According to LDA, HfMoCN (space group P3m1, trigonal) has a DOS near E<sub>F</sub> (about ±0.2 eV) of 0.336 states/eV per atom and a Fermi-surface average of v<sub>F</sub> of 3.692 10⁵ m/s. At the rev-vdW-DF2 level, dipotassium hexachlorotungstate (space group Fm-3m, cubic) (-1% biaxial strain in the (001) plane) shows a DOS near E<sub>F</sub> (about ±0.2 eV) of 1.106 states/eV per atom. At the AM05 level, H<sub>4</sub>MnO<sub>2</sub>Cl<sub>2</sub> (space group C2/m, monoclinic) shows a theoretical band gap E<sub>g</sub> of 1.59 eV. At the SevenNet-0 (machine-learned potential) level, TaVO<sub>4</sub> (space group Pmn2<sub>1</sub>, orthorhombic) shows a B<sub>0</sub> of 129 GPa. According to PBE+D3(BJ), Ge<sub>2</sub>N<sub>2</sub>O (space group Cmc2<sub>1</sub>, orthorhombic) has a theoretical band gap E<sub>g</sub> of 2.49 eV. At the r2SCAN level, Cd2SeTe (space group P3m1) shows a theoretical band gap E<sub>g</sub> of 0.61 eV. According to PBEsol, D0a MoNi<sub>3</sub> (on the lattice of NbNi3) has a DOS near E<sub>F</sub> (about ±0.2 eV) of 0.843 states/eV per atom. At the MACE-MPA-0 (machine-learned potential) level, AgCu5Sn2 (space group Pm) shows a wavenumber of the lowest-lying optical phonon at the Brillouin zone centre (negative if imaginary) of 45.62 cm-1. According to PBEsol, ZrCo<sub>4</sub>Al<sub>8</sub> (space group I4/mmm, tetragonal) has a mean atomic volume of 13.6 A^3/atom. According to r2SCAN, PtPb<sub>2</sub> (space group P31m, trigonal) has a DOS near E<sub>F</sub> (about ±0.4 eV) of 0.515 states/eV per atom. According to vdW-DF, anatase hafnium(IV) oxide (+1% biaxial strain in the (001) plane, other dimensions held) has an energy difference ΔE with respect to the unstrained lattice of 3.993 meV per atom and an average in-plane stress (tensile positive) of 4.149 GPa. According to PBEsol, Sc<sub>2</sub>AgGeN<sub>4</sub> (space group P-6m2, hexagonal) (+1.5% shear strain between [0001] and [11-20]) (remark: doubtful) has a DOS near E<sub>F</sub> (about ±0.2 eV) of 0.202 states/eV per atom. According to LDA, Al<sub>2</sub>MnCu (space group P4/mmm, tetragonal) has a theoretical band gap E<sub>g</sub> of 0.00 eV. At the LDA level, Ta3VO10 (space group Pm) (+2.4% biaxial strain in the (001) plane) (remark: doubtful) shows a direction-averaged hole mass m<sub>h</sub> (harmonic mean) of 2.963 m0 and an energy difference ΔE with respect to the unstrained lattice of 15.78 meV per atom. According to MACE-MPA-0 (machine-learned potential), B<sub>6</sub>N<sub>5</sub>Sb (space group R32, rhombohedral) (remark: doubtful: it includes the strain energy of another functional's geometry) has a formation energy of -0.34 eV/atom. According to MACE-MPA-0 (machine-learned potential), Sr<sub>3</sub>HfTi<sub>2</sub>O<sub>9</sub> (space group P-3m1, trigonal) (-3% biaxial strain in the (0001) plane) has a mean atomic volume of 12.4 A^3/atom. At the optB88-vdW level, Ni<sub>3</sub>Au<sub>3</sub>Al<sub>2</sub> (space group R3m, rhombohedral) (at 20 GPa) shows a DOS near E<sub>F</sub> (about ±0.2 eV) of 0.474 states/eV per atom. At the PBE level, CsKFe<sub>4</sub>As<sub>4</sub> (space group Cmmm, orthorhombic) (-2.25% uniaxial strain along [100], other dimensions held) shows an average nearest-neighbor distance of 2.570 Å, a minimum first-shell coordination distance d<sub>min</sub> of Fe of 2.339 Å and a longest Fe–X distance (X = first-shell neighbor) of 2.341 Å. At the PBE level, SnGe<sub>3</sub> (space group R3m, rhombohedral) (+3% shear strain between [0001] and [1-100]) shows a DOS near E<sub>F</sub> (about ±0.2 eV) of 0.081 states/eV per atom, an energy difference ΔE with respect to the unstrained lattice of 2.293 meV per atom and a shear stress τ of 0.893 GPa. According to PBE+D3, CaMgCl4 (space group C2/m) (+2% uniaxial strain along [010]) has a mean atomic volume of 25.5 A^3/atom. According to LDA, Cr3GaB4 (space group Pmmm) (+1.2% biaxial strain in the (001) plane) has a DOS near E<sub>F</sub> (about ±0.2 eV) of 0.578 states/eV per atom. At the PBE level, 1T-palladium ditelluride shows a DOS near E<sub>F</sub> (about ±0.2 eV) of 0.487 states/eV per atom and a Fermi-surface average of v<sub>F</sub> of 6.378 10⁵ m/s. At the WC level, Pb<sub>2</sub>ZrRuO<sub>6</sub> (space group Fm-3m, cubic) shows a theoretical band gap E<sub>g</sub> of 0.00 eV. According to PBEsol, Co<sub>2</sub>Cu<sub>2</sub>Al (space group Imm2, orthorhombic) (-1% uniaxial strain along [100]) (remark: doubtful) has a mean transverse strain ε<sub>trans</sub> of 0.329 %.